Computed values

Task: estimate the r2SCAN result for Cr_{Y} in M-type yttrium tantalate (1/4 substitution).
Answer: net spin magnetic moment per cell 3 μB and largest local spin magnetic moment μ_spin 2.859 μB